Simulation summary

Within HSE06, InAlSe2 in P-1 is found to have a theoretical lowest direct bandgap of 1.58 eV and a theoretical band gap with SOC of 1.03 eV.
Within r2SCAN, Ra₂ScOsO₆ (radium scandium osmium oxide) in #225 is found to have a theoretical lowest direct bandgap of 0.80 eV and a theoretical band gap with SOC of 0.61 eV.
NiIrAsO₆ in #163 was studied in HSE06, where its theoretical lowest direct bandgap equals 0.57 eV.
Within HSE06, C₁₀H₁₂Cl₂N₄O₂Zn in #2 is found to have a theoretical lowest direct bandgap of 4.22 eV and a theoretical band gap with SOC of 4.19 eV.